DFT results

Formula	Space group	System	Functional	Remark	Result
cubic TiV3Rh12	Im-3m	-	r2SCAN	-	electronic density of states near the Fermi level (within about 0.4 eV) 0.664 states/eV per atom
monoclinic ZnHgAs2P2	C2	C2 ordering, 83% unlike pairs	WC	-	electronic density of states near the Fermi level (within about 0.4 eV) 0.056 states/eV per atom
monoclinic Nb8Ni3Pt	C2/m	-	HISS+SOC	-	electronic density of states near the Fermi level (within about 0.4 eV) 0.600 states/eV per atom
Ti2FeNi9	P4/mmm	-	r2SCAN+rVV10	-	electronic density of states near the Fermi level (within about 0.4 eV) 0.418 states/eV per atom; spin polarisation near the Fermi level -43.03 %; largest local spin magnetic moment μ_spin 3.337 Bohr magnetons
orthorhombic FePt5	Cmmm	AFM, alternating (010) planes	r2SCAN	-	electronic density of states near the Fermi level (within about 0.4 eV) 0.806 states/eV per atom; largest local spin magnetic moment μ_spin 3.509 Bohr magnetons
rhombohedral Cu2Cr3TaS8	R-3m	-	r2SCAN+rVV10	not the ground state	electronic density of states near the Fermi level (within about 0.4 eV) 0.125 states/eV per atom; spin polarisation near the Fermi level 20.02 %; largest local spin magnetic moment μ_spin 2.855 Bohr magnetons
V7Cr6	R-3m	-	r2SCAN	-	electronic density of states near the Fermi level (within about 0.4 eV) 0.925 states/eV per atom
Ru2Co3Si10	R-3m	at 2.5 GPa	AM05	-	electronic density of states near the Fermi level (within about 0.4 eV) 0.352 states/eV per atom
monoclinic Ga8N4P2SbAs	Cm	-	PBEsol	-	electronic density of states near the Fermi level (within about 0.4 eV) 0.146 states/eV per atom
MgZrIrCo	P42/mmc	-	PBEsol	-	electronic density of states near the Fermi level (within about 0.4 eV) 0.386 states/eV per atom
orthorhombic Co2O	Pnnm	-	r2SCAN+SOC	-	electronic density of states near the Fermi level (within about 0.4 eV) 0.891 states/eV per atom; largest local spin magnetic moment μ_spin 2.027 Bohr magnetons; maximum absolute site-resolved orbital moment m_orb 0.084 Bohr magnetons
monoclinic Y3PS2	C2/c	-	optB88-vdW	-	electronic density of states near the Fermi level (within about 0.4 eV) 0.370 states/eV per atom
tetragonal LaCoGe	P4/nmm	AFM, alternating (100) planes	HISS	-	electronic density of states near the Fermi level (within about 0.4 eV) 0.361 states/eV per atom; spin polarisation near the Fermi level 20.11 %; largest local spin magnetic moment μ_spin 1.817 Bohr magnetons
monoclinic Ir2AuCu21	P2/m	-	r2SCAN	-	electronic density of states near the Fermi level (within about 0.4 eV) 0.438 states/eV per atom
trigonal SnPt4S7Se3	P3m1	pressurized to 1.5 GPa	r2SCAN+D3(BJ)	-	electronic density of states near the Fermi level (within about 0.4 eV) 0.093 states/eV per atom
trigonal W2MoSiC4	P3m1	P3m1 ordering, 10% unlike pairs	OFR2	-	electronic density of states near the Fermi level (within about 0.4 eV) 0.520 states/eV per atom